tetragonal SnNb8 (space group I4/mmm), (1 1 0) surface, thickness t = 13.9 Å by r2SCAN+SOC -> surface formation energy 2.61 J m-2
tetragonal TiTe4 (space group P4/mcc), (1 1 0) surface, thickness t = 9.1 Å by mBEEF (remark: doubtful: it includes the strain energy of another functional's geometry) -> surface formation energy 0.08 J m-2
Y3MnAl3Si2 (space group P-62m), (10-10) surface, 5.9 Å film by PBEsol+SOC (remark: not the ground state) -> surface formation energy 1.57 J m-2
rhombohedral BiCsSTe (space group R3m), (11-20) surface, thickness t = 6.5 Å by r²SCAN -> surface formation energy 0.28 J m-2
K2NiF4-type TiSr2O4, (1 0 0) surface, thickness t = 3.9 Å by MS-B86bl (remark: doubtful: it includes the strain energy of another functional's geometry) -> surface formation energy 0.73 J m-2
orthorhombic IrLaCa2 (space group Pnma), (1 0 0) surface, thickness t = 3.8 Å by mBEEF (remark: doubtful: it includes the strain energy of another functional's geometry) -> surface formation energy 0.58 J m-2
rhombohedral Al3Cu4 (space group R3m), (11-20) surface, thickness t = 5.4 Å by OFR2 (remark: doubtful: it includes the strain energy of another functional's geometry) -> surface formation energy 1.29 J m-2
monoclinic Ni7Pd3 (space group C2/m), (1 0 0) surface, thickness t = 6.4 Å by HSE (remark: doubtful: it includes the strain energy of another functional's geometry) -> surface formation energy 1.34 J m-2
orthorhombic BiSc5Se4 (space group Immm), (0 1 0) surface, thickness t = 8.3 Å by r2SCAN+SOC -> surface formation energy 0.42 J m-2
monoclinic Sn3Pd4Mg2 (space group C2/m), (0 0 1) surface, thickness t = 9.1 Å by HSE (remark: doubtful: it includes the strain energy of another functional's geometry) -> surface formation energy 0.94 J m-2
cubic GaCo2Ge (space group Fm-3m), (1 1 0) surface, thickness t = 4.0 Å by HSE (remark: doubtful: it includes the strain energy of another functional's geometry) -> surface formation energy 0.79 J m-2
melilite-type CuBa2Ge2O7, (1 0 0) surface, thickness t = 4.2 Å by SOGGA (remark: doubtful: it includes the strain energy of another functional's geometry) -> surface formation energy 0.73 J m-2
MgZn3Se3Te (space group R3m), (11-20) surface, 10.3 Å film by GGA-PBEsol -> surface formation energy 0.37 J m-2
monoclinic CrCuBaTe3 (space group P21/m), (0 1 0) surface, thickness t = 6.3 Å by GGA-PBEsol -> surface formation energy 0.56 J m-2
BaYCuSe3 (space group P21/m), (010) surface, 4.1 Å film by GGA-PBEsol -> surface formation energy 0.57 J m-2
SrAsH (space group P21/m), (110) surface, 12.6 Å film by GGA-PBEsol -> surface formation energy 0.37 J m-2
Y2Al3Si2 (space group C2/m), (100) surface, 14.9 Å film by PET-MAD-S 1.6 (machine-learned potential) -> surface formation energy 1.22 J m-2
Rb2RuCl4Br2 (space group I4/mmm), (100) surface, 7.1 Å film by GGA-PBEsol -> surface formation energy 0.11 J m-2
tetragonal Al2CuAg3 (space group P4mm), (1 1 0) surface, thickness t = 10.7 Å by GGA-PBEsol -> surface formation energy 1.10 J m-2
orthorhombic WTi3 (space group Cmcm), (0 0 1) surface, thickness t = 6.6 Å by GGA-PBEsol -> surface formation energy 2.23 J m-2
trigonal GaBP2 (space group P3m1), (11-20) surface, thickness t = 8.7 Å by HSE -> surface formation energy 0.41 J m-2
rhombohedral HgMnSe2 (space group R-3m), (11-20) surface, thickness t = 6.7 Å by PET-OMat-S (machine-learned potential) -> surface formation energy 0.38 J m-2
rhombohedral Al4Pt2Co (space group R-3m), (0001) surface, thickness t = 20.3 Å by r2SCAN+SOC -> surface formation energy 1.53 J m-2
tetragonal Sc2As (space group P4/nmm), (1 0 0) surface, thickness t = 11.8 Å by HISS+SOC (remark: doubtful: it includes the strain energy of another functional's geometry) -> surface formation energy 1.18 J m-2